The reaction O-GaCl2* + Sb(SiMe3)3 → O-GaCl(Sb(SiMe3)2)* + SiMe3Cl (ligand swap with a co-reactant; following O-H* + GaCl3 → O-GaCl2* + HCl; the grafted Ga is bonded to one O and one OH of the surface) on α-cristobalite SiO2(101) surface with a single-silanol density of 4.9 nm⁻² (1.63 nm² cell) was studied in r2SCAN+rVV10, where its Ga–Sb distance for the bond formed in the reaction, in the product equals 2.52 angstrom.